First-principles data

Compound  Space group  Theory  DOS within ~0.2 eV of EF [states/eV per atom]
CuAl4Sb4Te  Cm  PBEsol  0.312